1. amorphous phase of TiSi2O6, reaction Ti-O + NH3 → Ti-NH2 + H-O of one molecule with one Ti-O bond, local environment of one typical 1.79 Å bond: 4 O around the attacked Ti, 1 Si and 1 Ti on the leaving O, whose remaining bond makes 129° with that bond: rev-vdW-DF2 on r2SCAN+rVV10 geometries (remark: not checked against measurements; a learned potential made the glass; other bonds change too; the search is unsure in glasses with a metal) energy of the molecule beside the bond before it reacts (relative to the free gas and the empty glass) -0.99 eV
2. (0001) face of β-Si3N4 bearing 6.0 NH2 and 6.0 NH per 100 Å², reaction Si-N-H* + AlMe3 → Si-N-AlMe2* + CH4 (next cycle's ligand exchange; following N-H* + SiCl4 → N-SiCl3* + HCl and then N-SiCl3* + NH3 → N-SiCl2(NH2)* + HCl and then N-SiCl2(NH2)* + NH3 → N-SiCl(NH2)2* + HCl and then N-SiCl(NH2)2* + NH3 → N-Si(NH2)3* + HCl; the grafted Si is bonded to one NH of the surface), periodic cell with a 1.50 nm² cross section: transition-state theory on r2SCAN+rVV10 (remark: this method missed its lab check on barriers) log10 of the rate of crossing the barrier in s⁻¹ (from the gas at 1 Torr, per free site, 400 °C) 2.4, log10 of the rate constant of crossing the barrier in s⁻¹ (from the adsorbed state, 100 °C) -3.2, log10 of the rate constant of crossing the barrier in s⁻¹ (from the adsorbed state, 200 °C) 0.0, log10 of the rate constant of crossing the barrier in s⁻¹ (from the adsorbed state, 300 °C) 2.0, log10 of the rate constant of crossing the barrier in s⁻¹ (from the adsorbed state, 400 °C) 3.5
3. amorphous In-Zn mixed oxide with a molar In-to-Zn ratio of 1:2, 24 In atoms, no defects, quench #7: r²SCAN (remark: not checked against measurements; a learned potential made the glass) mean initial-state In 1s binding-energy shift (of the 8 bonded to 5 O, relative to the mean of all) 0.18 eV, mean initial-state In 1s binding-energy shift (of the 16 bonded to 6 O, relative to the mean of all) -0.09 eV
4. cubic boron nitride, C(N)–V(B) pair, charge -1, spin 1/2, about Cs symmetry, nucleus: N with 4 B at 1.56 to 1.59 Å, 2.48 Å from the atom with the most spin, mean of 2 alike: PBEsol on HSE06 geometries isotropic ¹⁴N hyperfine coupling a 4.82 MHz, axial ¹⁴N hyperfine coupling b (A∥ = a + 2b) 2.00 MHz, quadrupole coupling eQVzz/h of ¹⁴N 0.06 MHz, net spin on the atom (in its Voronoi cell) 0.032 electrons
5. amorphous In-Zn oxide (In:Zn = 1:5), O atom (neighbours Zn at 1.91 Å (which has 4 O), In at 2.08 Å (6 O), In at 2.13 Å (6 O)), defect-free, quenched sample 5: r2SCAN ΔSCF (remark: not checked against measurements; a learned potential made the glass) core-level O 1s binding-energy shift (relative to its element's mean in the defect-free film) -0.50 eV
6. RP-phase Ca5Ti4O13, fully relaxed, space group Cmc2_1, axes of the ideal Ruddlesden-Popper cell with a ≤ b: LDA (remark: not checked against measurements; the cell is polar, so this may be a frozen ferroelectric's response) ionic polarization from formal charges 7.0 μC/cm²
7. initially bare monoclinic HfO2(-111), then modified (O replaced by 2 F: 5.3 per nm²), recoil ejection of HfF4 from the surface, kick along the outward normal to the group HfF4 as a whole with ligands that it shared with its neighbours, which has 3 Hf-O, 1 Hf-F and 4 F-Hf bonds to the surface and whose Hf lies 1.86 Å below the highest atom, 1.31 nm² cell at 0 K: r2SCAN molecular dynamics (remark: not checked against measurements; may be off, as the trajectory didn't conserve energy well; the threshold for a recoil of one of its atoms alone could be quite different) threshold recoil energy (at which the Hf leaves as HfF3) 15.5 eV
8. isolated Mo adatom on Cu(111) with 25% W in the top layer: RPBE (remark: not checked against measurements; a lower site may have been missed; the adatom is metastable, as it's lower once it enters or rearranges the surface; it may sink or react before it hops; functionals disagree on its spin; the added element's arrangement is assumed) barrier for exchange with a surface atom 0.787 eV
9. HfO2/SiO2 dielectric stack on the (001) surface of Si0.75Ge0.25 constrained in plane to the Si lattice constant, Si atom (bonded to 1 O at 1.66 Å, 2 Ge at 2.35 to 2.36 Å and 1 Si at 2.42 Å; bonded to the added O; 0.7 Å into the Si0.75Ge0.25 from the Si0.75Ge0.25/SiO2 interface at the channel's lower face) at a Si dangling bond (backed by two Ge and one Si) with added OH (charge 0; 0.3 Å into the amorphous SiO2 from the Si0.75Ge0.25/SiO2 interface at the channel's lower face) in a stack: HSE06 ΔSCF (remark: atoms' shifts narrowly missed their lab check; one small model of the interface; the alloy is an ordered stand-in; the frozen core made Si's shifts 12% too large in test molecules) core-level Si 2p binding-energy shift (relative to the same atom without the defect) 0.79 eV
10. CoCl2(10-14), ligand transfer Cl* + Al(CH3)3 → CH3* + AlCl(CH3)2, which hands CH3 to a top Co atom (originally bonded to 5 Cl), 1.49 nm² cell: r2SCAN+rVV10 length of the new C-Co bond in the product 1.99 Å
11. gallium nitride (GaN), S(N)–V(Ga) pair, charge 0, spin 1, about C1 symmetry, nucleus: Ga with 4 N at 1.92 to 1.95 Å, 1.93 Å from the atom with the most spin: r2SCAN on HSE06 geometries quadrupole coupling eQVzz/h of ⁶⁹Ga 11.7 MHz, net spin on the atom (in its Voronoi cell) -0.006 electrons
12. cubic nickel disilicide (NiSi2) (space group No. 225), free-standing 1.86 nm thick (111) film, [1-21] transport at 300 K, 18 atomic layers, two Si-terminated surfaces with an as-cut outer Si–Ni interlayer distance of 0.78 Å: PBEsol on rescaled r2SCAN geometries (remark: not checked against measurements) ratio to the bulk's conductivity (at the same constant relaxation time) 0.585
13. the gas-phase dissociative electron attachment e⁻ + MnCp(CO)(N2) → MnCp(N2)⁻ (as loosely held pieces) + CO: B2GP-PLYP-D3(BJ)//ωB97X-D3(BJ) (remark: not checked against measurements; a ground state's spin is unsure; spin-contaminated) thermochemical threshold energy at 0 K -0.08 eV
14. bare Rh(111), band of the C-H stretch of CH bonded to two C and Rh (the higher in wavenumber of 2 such; 4 modes per cell) at the reacting site before the step C5H5* + H* → CpH (earlier: CpH dissociates at a bond to H), 1.0 nm² cell: r2SCAN+rVV10 mean length of the stretching bonds 1.085 Å, Cartesian force constant between the bond's two atoms (along the bond) 32.6 eV/Å²
15. unsupported (111) nanosheet comprising 6 cationic layers of m-Hf0.5Zr0.5O2 (P21/c), Hf–Zr alternating planes, no adsorbates, 2 Y_Hf + 1 V_O / 49 Å², dopants in cation layer 2 counted from the surface: r2SCAN on r2SCAN+rVV10 geometries (remark: the same calculation in r2SCAN+rVV10 missed its lab check) segregation energy from the film's middle (negative if favorable) -0.597 eV per Y
16. amorphous In-Ga mixed oxide with a molar In-to-Ga ratio of 3:1, In atom (bonded to 6 O; 3.63 Å from the defect) at interstitial H (charge -1; as H on metal; nearest metals In at 1.7 Å, In at 2.1 Å, In at 2.9 Å, Ga at 3.0 Å and In at 3.6 Å): LAK on r2SCAN geometries (remark: such values missed their lab check, which had only other elements; a learned potential made the glass; usually not the lowest form at this charge; includes a lasting rearrangement of the glass) quadrupole coupling C_Q of ¹¹⁵In 156 MHz